Computed values

formula	space group	system	functional	result
WCoNiRu	No. 47	99Ru Mössbauer spectroscopy	r²SCAN	Ru IS vs. Ru metal 0.06 mm/s; Ru quadrupole coupling constant -0.16 mm/s; principal component of the electric field gradient at the ruthenium site -2.11 ×10²¹ V/m²; asymmetry parameter η of the Ru EFG tensor 0.59
Mg6AgIn2	No. 12	-	r²SCAN	L* value 94; a* coordinate in CIELAB color space -1; CIE 1976 b* coordinate 0.00; CIE 1976 a,b chroma 1